According to r²SCAN+rVV10, C12H36I4O6S6Zn in R-3 has a quadrupole coupling size (O) of 10.4 MHz, a highest NQR line (O) of 3.11 MHz, a field gradient Vzz (S) of -20.6 ×10²¹ V/m², a field gradient's asymmetry (S) of 0.39, a quadrupole coupling size (S) of 34.6 MHz and a highest NQR line (S) of 17.7 MHz.
At the DFT-r2SCAN level, Y8C3Se3S in R-3m shows a quadrupole coupling size (S) of 0.217 MHz and a highest NQR line (S) of 0.108 MHz.
According to r²SCAN+rVV10, KBiHgS₃ in P2₁/m has a quadrupole coupling size (Bi) of 303 MHz and a highest NQR line (Bi) of 50.5 MHz.
According to DFT-r2SCAN, Sc₅InAl₂ in I4/mcm has a quadrupole coupling size (Al) of 3.14 MHz and a highest NQR line (Al) of 0.892 MHz.
At the DFT-r2SCAN level, Nb₂MoRh in P4/mmm shows a quadrupole coupling size (Mo) of 2.73 MHz, a highest NQR line (Mo) of 0.818 MHz, a field gradient Vzz (Rh) of -8.12 ×10²¹ V/m² and a field gradient's asymmetry (Rh) of 0.00.
At the DFT-r2SCAN level, layered hexagonal MgMoN₂ shows a quadrupole coupling size (Mo) of 2.38 MHz, a highest NQR line (Mo) of 0.713 MHz, a field gradient Vzz (N) of -1.90 ×10²¹ V/m², a field gradient's asymmetry (N) of 0.00, a quadrupole coupling size (N) of 0.937 MHz and a highest NQR line (N) of 0.703 MHz.
According to r²SCAN+rVV10, C20H15NS in P21 has a quadrupole coupling size (S) of 27.4 MHz and a highest NQR line (S) of 14.3 MHz.
At the DFT-r2SCAN level, RuGe in Pnma shows a quadrupole coupling size (Ge) of 45.0 MHz and a highest NQR line (Ge) of 7.17 MHz.
At the r²SCAN+rVV10 level, Y₂CBr₂ in P3̄m1 shows a quadrupole coupling size (Br) of 33.4 MHz and a highest NQR line (Br) of 16.7 MHz.
According to DFT-r2SCAN, CsTaN₂ in I4̄2d has a quadrupole coupling size (Ta) of 164 MHz, a highest NQR line (Ta) of 35.1 MHz, a field gradient Vzz (N) of -2.16 ×10²¹ V/m², a field gradient's asymmetry (N) of 0.12, a quadrupole coupling size (N) of 1.07 MHz and a highest NQR line (N) of 0.832 MHz.
According to DFT-r2SCAN, CaLa2F8 in C2/m has a quadrupole coupling size (La) of 40.7 MHz and a highest NQR line (La) of 8.68 MHz.
According to DFT-r2SCAN, Na₃Sc₃TeS₈ in R3̄m has a quadrupole coupling size (Sc) of 2.06 MHz, a highest NQR line (Sc) of 0.438 MHz, a field gradient Vzz (Te) of -4.85 ×10²¹ V/m² and a field gradient's asymmetry (Te) of 0.00.